Simulation summary

Calculations on Sc3Al3PNO6 [Cm] with r²SCAN yield an electron effective mass of 0.86 m₀.

With GGA-PBEsol, we obtain for ordered In0.2Al0.8Sb0.6As0.4 [I-4m2] an electron effective mass of 0.10 m₀.

With v2-sregTM, we obtain for barium magnesium sulfide (Ba2MgS3) [Immm] an electron effective mass of 0.46 m₀.

With r²SCAN, we obtain for Cd4BeSe2Te3 [Cm] an electron effective mass of 0.12 m₀.

With TM, we obtain for sodium silver bismuth bromide (NaAg2BiBr6) [R3] an electron effective mass of 1.02 m₀.

With SCAN+rVV10, we obtain for magnesium vanadium oxide (Mg2V2O7) [C2/m] (remark: doubtful) an electron effective mass of 2.36 m₀.

Calculations on MgSiO3 [C2/m] with r²SCAN yield an electron effective mass of 0.44 m₀.

With revTPSS, we obtain for ordered CuAl0.5Ga0.5O2 [P-3m1] (1/1 superlattice) an electron effective mass of 0.54 m₀.

Calculations on MgCdGe2BiAs3 [P1] with HSE yield an electron effective mass of 0.04 m₀.

With GGA-PBEsol, we obtain for BaCaSiS4 [P21/m] an electron effective mass of 0.74 m₀.

With BEEF-vdW, we obtain for ordered Ge0.75Sn0.25Te [R-3m] (remark: doubtful: the gap is so narrow that the bands may be inverted) an electron effective mass of 0.05 m₀.

With SCAN+rVV10, we obtain for titanium iridium bismuth antimonide (Ti2Ir2BiSb) [P-4m2] (remark: doubtful) an electron effective mass of 0.71 m₀.

With r²SCAN, we obtain for Rb2NaRhI5Br [Cm] (remark: doubtful) an electron effective mass of 0.92 m₀.

Calculations on lead mercury sulfide (PbHg3S4) [I-42m] with TASK yield an electron effective mass of 0.64 m₀.

Calculations on ZnN6 [C2] with GGA-PBEsol (remark: doubtful) yield an electron effective mass of 1.41 m₀.

With GGA-PBEsol, we obtain for YSi2NbO8 [I-4] (remark: doubtful) an electron effective mass of 4.53 m₀.